DFT results

Q: What does rVV10 give for a 2D slab of ScSiSe$_3$ (No. 148) (1 layer thick)?
A: The E$_{vac}$ − E$_{VBM}$ is 6.24 eV.

Task: estimate the HSE06 result for the tin sesquiselenide (001) surface (No. 62) (film 14.3 angstroms in thickness).
Answer: E$_{vac}$ − E$_{VBM}$ 5.51 eV

Task: estimate the LDA+SOC result for a slab model of the (100) surface of RbMgAgTe$_2$ (~9 Å thick, outermost Te replaced by Se).
Answer: E$_{vac}$ − E$_{VBM}$ 4.23 eV

Task: estimate the r2SCAN+rVV10 result for the (11-20) surface of TiSi2C3 (P3m1) (9.4 Å film).
Answer: E$_{vac}$ − E$_{VBM}$ 4.81 eV

Q: What does r2SCAN+D3(BJ)-ATM give for the (11-20) surface of Ca3SeC3 (P-6m2) (4.0 Å film)?
A: The E$_{vac}$ − E$_{VBM}$ is 3.11 eV.

Q: What does LDA give for a sheet of CoAsO4 (C2/m) (2 layers)?
A: The E$_{vac}$ − E$_{VBM}$ is 7.44 eV.

Q: What does HSEsol give for the (100) surface of NaLiSeO4 (I-4) (5.3 Å film)?
A: The E$_{vac}$ − E$_{VBM}$ is 7.86 eV.

Q: What does PBEsol give for the mercury polonide (10$\bar{1}$0) surface (No. 152) (film 5.3 angstroms in thickness)?
A: The E$_{vac}$ − E$_{VBM}$ is 4.55 eV.

Task: estimate the r2SCAN+D3(BJ)-ATM result for a 2D slab of GeGaSbSe (remark: doubtful).
Answer: E$_{vac}$ − E$_{VBM}$ 5.08 eV

Task: estimate the HSE06 result for the (11-20) surface of MgO (P63mc) (6.5 Å film).
Answer: E$_{vac}$ − E$_{VBM}$ 6.60 eV
Measurements on MgO (Fm-3m) find an ionisation energy of 9.1 eV (UPS).

Q: What does HSE06 give for a 2D slab of SrPb$_2$O$_2$Cl$_2$ (No. 12) (1 layer thick)?
A: The E$_{vac}$ − E$_{VBM}$ is 6.79 eV.

Task: estimate the EV93 result for the CdZn$_4$Se$_4$Te (010) surface (No. 44) (film 4.1 angstroms in thickness).
Answer: E$_{vac}$ − E$_{VBM}$ 4.70 eV

Q: What does r2SCAN+rVV10 give for the La$_2$OSe$_2$ (100) surface (No. 36) (film 8.3 angstroms in thickness)?
A: The E$_{vac}$ − E$_{VBM}$ is 4.75 eV.

Task: estimate the BEEF-vdW result for a 2D slab of ordered SnSe$_{1.5}$Te$_{0.5}$ (No. 31) (1 layer thick) (remark: doubtful).
Answer: E$_{vac}$ − E$_{VBM}$ 5.62 eV

Task: estimate the r²SCAN result for the lutetium sesquitelluride (001) surface (No. 70) (film 18.9 angstroms in thickness).
Answer: E$_{vac}$ − E$_{VBM}$ 5.13 eV

Task: estimate the HISS result for a sheet of Fe2Ga2S5 (P63/mmc) (2 layers) (remark: not the ground state).
Answer: E$_{vac}$ − E$_{VBM}$ 5.30 eV

Q: What does r²SCAN give for the TiTaO$_4$ (010) surface (No. 14) (film 9.4 angstroms in thickness)?
A: The E$_{vac}$ − E$_{VBM}$ is 4.57 eV.

Q: What does HSE06 give for the (11-20) surface of SrZnBiH (P3m1) (11.2 Å film)?
A: The E$_{vac}$ − E$_{VBM}$ is 4.54 eV.

Q: What does BEEF-vdW give for the Si$_2$CGe (100) surface (No. 42) (film 12.2 angstroms in thickness)?
A: The E$_{vac}$ − E$_{VBM}$ is 5.07 eV.

Task: estimate the LDA+U result for a 2D slab of CoTeI (No. 12) (2L).
Answer: E$_{vac}$ − E$_{VBM}$ 4.98 eV

Task: estimate the HSE12+SOC result for the Cd$_2$HgSe$_2$Te (100) surface (No. 44) (film 11.0 angstroms in thickness).
Answer: E$_{vac}$ − E$_{VBM}$ 5.75 eV

Q: What does SCAN give for the (11-20) surface of AgAlSe2 (R-3m) (5.6 Å film)?
A: The E$_{vac}$ − E$_{VBM}$ is 5.81 eV.

Q: What does optPBE-vdW give for the MgTlO$_6$I (11$\bar{2}$0) surface (No. 149) (film 7.8 angstroms in thickness)?
A: The E$_{vac}$ − E$_{VBM}$ is 7.50 eV.

Q: What does HSE06@PBE give for a 2D slab of Ge$_2$Sb$_2$Se$_5$ (No. 164) (1 layer thick)?
A: The E$_{vac}$ − E$_{VBM}$ is 5.39 eV.